Calculations on the reaction [C4H9S]* + MoCl5 → Cl* + [C4H9S]MoCl4 at a full inhibitor layer of butanethiol (bound by BuSH → C4H9S* + ½ H2; 5.9 per nm²) on clean Cu(100) surface (1.01 nm² supercell) with optB88-vdW//r²SCAN+rVV10 (remark: not checked against measurements; other bonds change too) yield a reaction energy (from the separated reactants to the separated products) of 0.20 eV. With RPBE//r²SCAN+rVV10, we obtain for the reaction C5H13O2Si* + H2O → C5H14O3Si + H* at a full inhibitor layer of trimethoxy(propyl)silane (bound by Si(nPr)(OMe)3 → SiC5H13O2* + CH3O*; 1.3 per nm²) on clean C54-TiSi2(001) surface (1.57 nm² supercell) (remark: r2SCAN+rVV10 missed its lab check on layers' densities and losses; other bonds change too; the slab has a lower form) a reaction energy (from the separated reactants to the adsorbed products) of -0.23 eV, a reaction energy (from the separated reactants to the separated products) of -0.79 eV and a desorption energy of the gaseous product of -0.56 eV. Calculations on the reaction Mo(cht)(CO)3 → C10H7MoO3* + H* (by C-H scission; Mo(cht)(CO)3 = tricarbonyl(cycloheptatriene)molybdenum) at a full inhibitor layer of pyridine (bound by pyridine → C5H4N* + ½ H2; 4.7 per nm²) on clean W(110) surface (1.48 nm² supercell) with rev-vdW-DF2//r²SCAN+rVV10 (remark: not checked against measurements; a product has no bond to the surface, and might desorb; the inhibitors move aside, over an unknown barrier; the reference layer relaxed to a lower form) yield a reaction energy (from the separated reactants to the adsorbed products) of 0.13 eV. Calculations on the reaction [C7H17NO2Si]H* + Ru(EtCp)2 → [C7H17NO2Si]Ru(EtCp)* + EtCpH (Ru(EtCp)2 = bis(ethylcyclopentadienyl)ruthenium) at a full inhibitor layer of (3-aminopropyl)triethoxysilane (bound by APTES + H* → SiC7H18NO2* + C2H6O; 0.7 per nm²) on model SiOCH: methylated a-SiO2, 2.8 Si-CH3 nm⁻², 1.4 OH nm⁻² (1.45 nm² supercell) with HSE06-D3(BJ)//r²SCAN+rVV10 (remark: not checked against measurements; one patch of a glass that a learned potential made; the slab may have a lower form) yield a reaction energy (from the separated reactants to the adsorbed products) of 1.44 eV. With ωB97M-V//r²SCAN+rVV10, we obtain for the reaction Ge-H* + HfCl4 → Ge-HfCl3* + HCl on Ge(100)-(2×1), with one H on each dimer atom (1.28 nm² cell) (remark: not checked against measurements) a reaction energy (from the separated reactants to the adsorbed products) of 0.71 eV, a reaction energy (from the separated reactants to the separated products) of 1.12 eV and a desorption energy of the gaseous product of 0.41 eV. With rev-vdW-DF2//r²SCAN+rVV10, we obtain for the reaction O-H* + Hf(NMe2)4 → O-Hf(NMe2)3* + HNMe2 (Hf(NMe2)4 = tetrakis(dimethylamido)hafnium) at a full inhibitor layer of dichlorodimethylsilane (bound by SiMe2Cl2 + H* → SiC2H6Cl* + HCl; 3.3 per nm²), less one molecule per cell, on amorphous HfO2 with 6.7 OH per nm² (1.19 nm² cell) (remark: not checked against measurements; one patch of a glass that a learned potential made) a reaction energy (from the separated reactants to the adsorbed products) of -0.91 eV and a reaction energy (from the separated reactants to the separated products) of -0.89 eV. Calculations on the reaction N-H* + Ru(EtCp)2 → N-Ru(EtCp)* + EtCpH (Ru(EtCp)2 = bis(ethylcyclopentadienyl)ruthenium) at a full inhibitor layer of phenol (bound by phenol → C6H5O* + H*; 1.7 per nm²), less one molecule per cell, on NH2/NH-terminated amorphous Si3N4 (4.3 NH2/nm², 4.3 NH/nm²) (1.16 nm² supercell) with HSE06-D3(BJ)//r²SCAN+rVV10 (remark: not checked against measurements; its edge-sharing tetrahedra may be unusually reactive; one patch of a glass that a learned potential made; the slab has a lower form) yield a reaction energy (from the separated reactants to the adsorbed products) of 0.73 eV and a reaction energy (from the separated reactants to the separated products) of 2.04 eV. Calculations on the reaction MoO2Cl2 → MoOCl2* + O* at a full inhibitor layer of (dimethylamino)dimethyl(octyl)silane (bound by SiMe2(nOct)(NMe2) → SiC12H28N* + ½ H2; 2.6 per nm²) on clean Mo(110) surface (1.54 nm² supercell) with r²SCAN+rVV10 (remark: not checked against measurements; other bonds change too) yield a reaction energy (from the separated reactants to the adsorbed products) of -4.06 eV. Calculations on the reaction HfCl4 → HfCl4* (between the inhibitors) at a full inhibitor layer of butylphosphonic acid (bound by BuPO3H2 → PC4H10O3* + H*; 2.8 per nm²) on wz-CoO(0001) with 5.7 bridging OH nm⁻², as a model of the native oxide on cobalt (1.40 nm² supercell) with HSE06-D3(BJ)//r²SCAN+rVV10 (remark: not checked against measurements) yield a reaction energy (from the separated reactants to the adsorbed products) of -2.26 eV. With ωB97M-V//r²SCAN+rVV10, we obtain for the reaction Si-H* + B2H6 → Si-B2H5* + H2 on 2×1 reconstruction of the Si0.5Ge0.5 (100) surface terminated with one hydrogen per dimerized atom (1.22 nm² supercell) (remark: not checked against measurements; one random arrangement of the alloy) a reaction energy (from the separated reactants to the adsorbed products) of -0.04 eV, a reaction energy (from the separated reactants to the separated products) of 0.02 eV and a desorption energy of the gaseous product of 0.06 eV. With r²SCAN+rVV10, we obtain for the reaction [C4H9S]* + MoCl5 → Cl* + [C4H9S]MoCl4 at a full inhibitor layer of butanethiol (bound by BuSH + OH* → C4H9S* + H2O; 5.8 per nm²), less one molecule per cell, on hydroxylated h-La2O3(0001) with 10.0 OH nm⁻² (1.20 nm² supercell) (remark: not checked against measurements; other bonds change too; the slab has a lower form; the surface has many forms, and lower ones may exist) a reaction energy (from the separated reactants to the separated products) of -0.63 eV. Calculations on the reaction MoCl5 → MoCl4* + Cl* at a full inhibitor layer of butanethiol (bound by BuSH + OH* → C4H9S* + H2O; 3.8 per nm²), less one molecule per cell, on model ruthenium native oxide, disordered RuO2 on Ru(0001), OH density 3.8 per nm² (1.57 nm² supercell) with rev-vdW-DF2//r²SCAN+rVV10 (remark: not checked against measurements; its electronic state is in doubt; one patch of a glass that a learned potential made; the reference layer relaxed to a lower form) yield a reaction energy (from the separated reactants to the adsorbed products) of -1.06 eV. Calculations on the reaction [C4H9S]* + WOCl4 → Cl* + [C4H9S]WOCl3 at a full inhibitor layer of butanethiol (bound by BuSH → C4H9S* + ½ H2; 5.6 per nm²) on clean (100)-oriented TiN surface (1.78 nm² supercell) with rev-vdW-DF2//r²SCAN+rVV10 (remark: not checked against measurements; other bonds change too; the reference layer relaxed to a lower form) yield a reaction energy (from the separated reactants to the separated products) of 0.76 eV. With r²SCAN+rVV10, we obtain for the reaction [C5H5N]* + Ru(tmm)(CO)3 → [C5H5N]Ru(tmm)(CO)2* + CO (Ru(tmm)(CO)3 = tricarbonyl(trimethylenemethane)ruthenium) at a full inhibitor layer of pyridine (bound by pyridine → C5H4N* + H*; 2.0 per nm²) on amorphous MoO3 with 4.1 OH per nm² (a model of molybdenum's native oxide) (1.46 nm² cell) (remark: not checked against measurements; one patch of a glass that a learned potential made) a reaction energy (from the separated reactants to the separated products) of 1.43 eV. Calculations on the reaction Ru(tmm)(CO)3 → C7H5O3Ru* + H* (by C-H scission, on the surface's metal atoms; Ru(tmm)(CO)3 = tricarbonyl(trimethylenemethane)ruthenium) on bare tetragonal W2N(001), β-Mo2N-type (1.46 nm² supercell) with optB88-vdW//r²SCAN+rVV10 (remark: not checked against measurements; its electronic state is in doubt; the slab has a lower form) yield a reaction energy (from the separated reactants to the adsorbed products, with the surface annealed) of -4.35 eV. With HSE06-D3(BJ)//r²SCAN+rVV10, we obtain for the reaction Ru(C6H6)(chd) → Ru(C6H6)* + chd (Ru(C6H6)(chd) = (benzene)(1,3-cyclohexadiene)ruthenium) on hydroxylated m-ZrO2(-111) surface (4.5 bridging OH/nm²) (1.33 nm² supercell) (remark: not checked against measurements) a reaction energy (from the separated reactants to the adsorbed products) of 0.29 eV, a reaction energy (from the separated reactants to the separated products) of 1.07 eV, a reaction energy (from the separated reactants to the separated products, with the surface annealed) of 0.86 eV and a desorption energy of the gaseous product of 0.79 eV. With rev-vdW-DF2//r²SCAN+rVV10, we obtain for the reaction Ru(EtCp)2 → C14H17Ru* + H* (by C-H scission; Ru(EtCp)2 = bis(ethylcyclopentadienyl)ruthenium) at a full inhibitor layer of acetone (bound by acetone → C3H5O* + ½ H2; 4.4 per nm²) on clean Ru(0001) surface (1.57 nm² supercell) (remark: not checked against measurements; the inhibitors move aside, over an unknown barrier) a reaction energy (from the separated reactants to the adsorbed products) of 0.92 eV. With optB88-vdW//r²SCAN+rVV10, we obtain for the reaction O-H* + MoCl5 → O-MoCl4* + HCl at a full inhibitor layer of 3-hexyne (bound by hexyne + H* → C6H11*; 2.7 per nm²), less one molecule per cell, on amorphous WO3 with 4.1 OH per nm² (a model of tungsten's native oxide) (1.46 nm² cell) (remark: not checked against measurements; one patch of a glass that a learned potential made) a reaction energy (from the separated reactants to the separated products) of 0.24 eV. Calculations on the reaction Ru(dmbd)(CO)3 → Ru(dmbd)(CO)2* + CO (Ru(dmbd)(CO)3 = tricarbonyl(2,3-dimethylbutadiene)ruthenium) on bare noncrystalline Al2O3 (1.11 nm² supercell) with ωB97M-V//r²SCAN+rVV10 (remark: not checked against measurements; one patch of a glass that a learned potential made) yield a reaction energy (from the separated reactants to the adsorbed products) of -0.23 eV, a reaction energy (from the separated reactants to the separated products) of -0.03 eV and a desorption energy of the gaseous product of 0.21 eV. With rev-vdW-DF2//r²SCAN+rVV10, we obtain for the reaction Hf(NEtMe)4 → HfC9H24N3* + C3H8N* (Hf(NEtMe)4 = tetrakis(ethylmethylamido)hafnium) on bare NiSi(010), in the setting Pnma, whose b is the shortest axis (2.26 nm² cell) (remark: not checked against measurements; the slab has a lower form) a reaction energy (from the separated reactants to the adsorbed products) of -2.97 eV.